Calculated properties

Q: What does PBEsol give for TaTiSi<sub>4</sub> in #13 ((100) in-plane biaxial strain of +1.5%, no out-of-plane cell relaxation)?
A: The density of states within about 0.4 eV of the Fermi level is 0.304 states/eV per atom, the energy relative to the unstrained cell is 8.107 meV/atom and the mean in-plane stress, positive in tension is 5.925 GPa.